r²SCAN predicts that thallium metaphosphate (P-42<sub>1</sub>c) has a mean electron mass of 0.69 m_e.
r²SCAN gives Mg<sub>2</sub>ZrAl (P4/mmm) a mean Bader charge (Zr) of -0.18 e and a mean Bader charge (Al) of -2.10 e.
r²SCAN gives TiAgZnIn (P4mm) a net moment of 0.00 μB/atom.
r²SCAN gives MoFeB<sub>2</sub> (Amm2) a bulk modulus of 271 GPa.